Simulation summary

formula	space group	theory	average volume per atom [Å³/atom]
Fr2Ga2Bi2O	C2/m	r²SCAN	33.7
Sc-Cu compound ScCu3	Fm-3m, cubic	BEEF-vdW	14.7
Mg-La-Sc compound Mg6LaSc	P4/mmm, tetragonal	PET-OMat-S (machine-learned potential)	24.6
ordered Sn0.5Ge0.5	P-6m2, hexagonal	DFT-LDA	27.2